First-principles data

RPBE//rev-vdW-DF2 predicts that RuCl₃* → RuCl₂* + Cl* on Ru(0001) (remark: this method puts whole depositions too far uphill) has a reaction energy for separately adsorbed reactants and products of -0.96 eV.
optB88-vdW//rev-vdW-DF2 gives BH$_{3}$(a) → BH$_{2}$(a) + H(a) on the Mo(110) surface with a preadsorbed bromine density of 6.2 atoms/nm² (slab area 1.12 × 10⁻¹⁴ cm² per cell) (remark: not checked against measurements) a reaction energy for separately adsorbed reactants and products of -0.24 eV.